Calculated properties

Crystal; Symmetry; Case; Theory; S at carrier concentration 1e+18 cm⁻³ and T = 300 K [uV/K]; S at carrier concentration 1e+19 cm⁻³ and T = 300 K [uV/K]; S at carrier concentration 1e+20 cm⁻³ and T = 300 K [uV/K]; S at carrier concentration 1e+21 cm⁻³ and T = 300 K [uV/K]
monoclinic LiLa2TaO6; No. 14; mobile holes (h⁺); r²SCAN+SOC; 782; 584; 385; 188